crystal	symmetry	method	net moment [μB per atom]
LaCuZn	P6̄2m, hexagonal	r²SCAN	0.00
pyrite-type GeN₂	Pa3̄, cubic	r²SCAN	0.00
FeCo₂Ga₃	P4/mmm, tetragonal	r²SCAN	0.00
Bi₂O₂(SO₄)	C2/c, monoclinic	HSE	0.00